reaction Ru(CH3)Cp(CO)2* → RuCp(CO)2* + CH3* on Ru(0001) by harmonic transition-state theory on r2SCAN+rVV10//rev-vdW-DF2 (remark: the same calculation in rev-vdW-DF2 missed its lab check on barriers; it probably has a faster way to split) => log10 of the forward rate constant in s⁻¹ (200 °C) 9.3, log10 of the forward rate constant in s⁻¹ (300 °C) 9.9, log10 of the forward rate constant in s⁻¹ (400 °C) 10.4, log10 of the backward rate constant in s⁻¹ (300 °C, per site at unit coverages) -2.7, log10 of the reaction probability per collision from the gas (300 °C) 0.0
MoOCl₄* → MoOCl₃* + Cl* on Mo(110) with 5.3 × 10¹⁴ Cl atoms/cm² present beforehand, periodic surface cell of 1.12 square nanometres by harmonic transition-state theory on RPBE//rev-vdW-DF2 (remark: the layer rearranges into a higher form than its reference, and a lower one may exist; it may split as it lands) => log10 of the forward rate constant in s⁻¹ (200 °C) 7.4, log10 of the forward rate constant in s⁻¹ (300 °C) 8.4, log10 of the forward rate constant in s⁻¹ (400 °C) 9.0, log10 of the backward rate constant in s⁻¹ (300 °C, per site at unit coverages) 4.8